DFT results

formula, space group, functional, remark, energy of formation [eV/atom]
Al2B3N4P, Imm2, GGA-PBEsol, -, -0.8
Cs2NbOCl5, I4mm, SevenNet-l3i5 (machine-learned potential), -, -1.8
Ta2Ir, I4/mmm, r²SCAN, -, -0.4
BaPtSb2, P2/m, MS2, -, -0.8
Ga2As2STe5, R3m, r²SCAN, doubtful: it includes the strain energy of another functional's geometry, -0.1
ScInS2, R-3m, MACE-MPA-0 (machine-learned potential), -, -1.3
ZrAuIn, Cmcm, optB88-vdW, doubtful: it includes the strain energy of another functional's geometry, -0.4
ordered Na0.5Li1.5SrSe2, Cm, DFT-LDA, -, -1.7
Cd5OSe4, I-4m2, SevenNet-l3i5 (machine-learned potential), -, -0.7
NiPdZn2As2, P-4m2, r²SCAN, -, -0.3
Pd2AuCu, P4/mmm, GGA-PBEsol, -, -0.1
InGaSe2Te, Cm, rSCAN, doubtful: it includes the strain energy of another functional's geometry, -0.5
CaSc2In3, P4/mmm, PET-MAD-S 1.6 (machine-learned potential), -, -0.5
RhB2, Pmmn, r²SCAN, -, -0.1
Ga2AlAsP4, Amm2, r²SCAN, -, -0.3
Ga2In4N3As3, Pmm2, revTPSS, doubtful: it includes the strain energy of another functional's geometry, 0.1
KClF2, R-3m, r2SCAN+D4, -, -1.8
LaYNb4Ru6, I4/mmm, HSE, -, -0.4
Zr4FePd, P4/mmm, r²SCAN, -, -0.2
ordered Mg0.25Hg0.75Te, P-43m, DFT-LDA, -, -0.3
Ba2MgIn3, Cm, vdW-DF-C09, doubtful: it includes the strain energy of another functional's geometry, -0.5
Sc2InAl3N6, P-3m1, r²SCAN, -, -1.4
ordered BeGeP1.5Sb0.5, C2, optB88-vdW, doubtful: it includes the strain energy of another functional's geometry, -0.2
Hf3ScPd2Au6, I4mm, PET-OMat-S (machine-learned potential), -, -0.7
YScO2H2, P-4m2, RPA@r2SCAN, -, -2.4
Mg2RhAl3, R-3m, LAK, -, -0.5
PtGeSTe, C2/m, r²SCAN, -, -0.1
Hf3Ru2Ni, P4/mmm, SCAN+rVV10, doubtful: it includes the strain energy of another functional's geometry, -0.8
CaHOF, Pmn2_1, r2SCAN+D3(BJ), -, -2.9
ordered Ge0.5Si0.5O2, Cc, WC, doubtful: it includes the strain energy of another functional's geometry, -2.2
RhCu2, Immm, MACE-MPA-0 (machine-learned potential), -, 0.1
AgInGeTe3S, P1, r²SCAN, -, -0.3